clean copper (111) surface, reaction [CH2O3S]H* + RuO4 → [CH2O3S]ORuO2(OH)* at a full inhibitor layer of methanesulfonic acid (bound by MeSO3H → CH3SO3* + ½ H2; 5.4 per nm²), A = 1.48 nm² per cell / rev-vdW-DF2//r2SCAN+rVV10 (remark: not checked against measurements; an unconfirmed saddle; the reference layer relaxed to a lower form) / TS energy relative to separated reactants 0.89 eV
In-Ga-Zn oxide (amorphous, 2:1:3 metal atomic ratio), O atom (bonded to 2 In and 1 Ga at 1.85 to 2.34 Å), melt-quench model no. 1, without defects / r2SCAN with semicore states (remark: such values missed their lab check; a learned potential made the glass) / ¹⁷O QCC (C_Q) -5.09 MHz
SiClF2 adsorbed on Si-terminated NbSi2(10-12) / r2SCAN+rVV10//rev-vdW-DF2 (remark: the same calculation in rev-vdW-DF2 missed its lab check) / ΔE$_f$ [HF(g)/SiH$_4$(g)/HCl(g)/H$_2$(g) reference] -4.21 eV
tetragonal (P42/nmc) Hf$_{0.5}$Zr$_{0.5}$O$_2$ doped with 6.25 at.% Ge (cation basis), epitaxially strained to the (111) plane of the polar phase at +2% biaxial strain, in its own lowest-energy orientation, single Hf$_{15}$Zr$_{15}$Ge$_2$O$_{64}$ SQS / r2SCAN+rVV10 (remark: not checked against measurements; the tetragonal cell is distorted, and is tetragonal only on average) / average ion-clamped dielectric constant ε$_∞$ 4.82
fluorine incorporated in place of oxygen in an amorphous InGaZnO$_4$ network quenched at 270 kelvin per picosecond, at an O site with original bond lengths of 1.89, 1.95 and 2.10 Å (Zn–O) and 2.17 Å (In–O) / r2SCAN (remark: a learned potential made the glass; not checked against measurements; one site in one model) / energy of the oxygen vacancy filling reaction with half a molecule of F$_2$ (defect charge 0 unfilled and +1 filled, Fermi level at the conduction band minimum, negative if favoured) -4.22 eV / energy of the oxygen vacancy filling reaction with half a molecule of F$_2$ (defect charge +2 unfilled and +1 filled, Fermi level at the conduction band minimum, negative if favoured) -4.43 eV
MoPt (space group Pmma), single-crystalline, specularity parameter p = 0, average over crystal orientations / r2SCAN + spin-orbit coupling + a Boltzmann size-effect model (remark: not checked against measurements; its bulk resistivity comes from a calculation that missed its lab check) / electrical resistivity at T = 295 K for a square cross-section interconnect line with 5 nm width 52.3 μΩ-cm / electrical resistivity at T = 295 K for a square cross-section interconnect line with 10 nm width 38.1 μΩ-cm / electrical resistivity at T = 295 K for a square cross-section interconnect line with 20 nm width 31.1 μΩ-cm / electrical resistivity at T = 295 K for a square cross-section interconnect line with 50 nm width 27.1 μΩ-cm
wurtzite AlN doped with 33.3% Lu on the cation sites, (0001) film, ε$_{xx}$ = ε$_{yy}$ = -2%, single SQS cell (Al$_{32}$Lu$_{16}$N$_{48}$) / r2SCAN+rVV10 / theoretical density 6.300 g/cm³ / effective polar phonon wavenumber perpendicular to c 599 cm^-1 / effective polar phonon frequency for E ∥ c 520 cm^-1
hydroxylated monoclinic HfO2(-111), with 2.3 terminal OH and 2.3 bridging OH per nm², surface Hf atom (bonded to 6 O, and to O of the adsorbate; 1.6 Å below the adsorbate-free surface's top heavy atom; one of 3 alike) beside intact adsorbed Mo(CO)6, coverage 0.76 per nm² / r2SCAN ΔSCF on r2SCAN+rVV10 geometries (remark: its lab check passed, but had no case like this; a bond of the surface opens; less sure for a transition metal in a compound) / Hf 4f7/2 binding energy shift relative to the substrate peak 0.08 eV / initial-state Hf 4f7/2 chemical shift referenced to the substrate signal 0.06 eV / final-state relaxation term in BE(Hf 4f7/2) − BE(substrate Hf 4f7/2) 0.02 eV